| Compound | Case | Theory | Remark | Result |
|---|---|---|---|---|
| clean InAs(001)(2×4)-β2 | reaction Sb(CH3)3(g) → Sb(CH3)2* + CH3* (dissociative adsorption) at the two atoms of one dimer (bare As and bare As), upper dimer, 2.96 nm² supercell | r²SCAN+rVV10 | the saddle covers only part of the step | zero-point energy correction to the transition-state energy relative to the separated reactants -0.01 eV |
| non-crystalline MgSiO3 | reaction Mg-O + H2 → Mg-H + H-O of one molecule with one Mg-O bond, at one representative 2.03 Å Mg–O bond, attacked Mg coordinated by 5 O, leaving O by 1 Si and 2 Mg at 121° and 124° to that bond | r²SCAN+rVV10 | a learned potential made the glass; other bonds change too | zero-point correction to E_TS, with the free gas and the empty glass as reference 0.19 eV; zero-point vibrational energy correction to the reaction energy (isolated molecule and bare glass as reactants) 0.21 eV |
| non-crystalline Y2Si2O7 | reaction Si-O + HF → Si-F + H-O of one molecule with one Si-O bond, one typical bond, r = 1.67 Å, θ(Si–O–Si) = 123°, nearest neighbors of attacked Si: 4 O, of leaving O: 2 Si | r²SCAN+rVV10 | a learned potential made the glass; other bonds change too; the highest of 2 saddles; the H passes by way of another atom; rough, as the saddle's unstable mode wasn't resolved; a higher saddle may lie on the way | zero-point correction to E_TS, with the free gas and the empty glass as reference 0.10 eV |
| non-crystalline GeO2 | reaction Ge-O + CH3OH → Ge-OCH3 + H-O of one molecule with one Ge-O bond, one typical bond, r = 1.76 Å, θ(Ge–O–Ge) = 126°, nearest neighbors of attacked Ge: 4 O, of leaving O: 2 Ge | r²SCAN+rVV10 | a learned potential made the glass; the attacked bond doesn't fully break | zero-point correction to E_TS, with the free gas and the empty glass as reference -0.03 eV; zero-point vibrational energy correction to the reaction energy (isolated molecule and bare glass as reactants) 0.08 eV |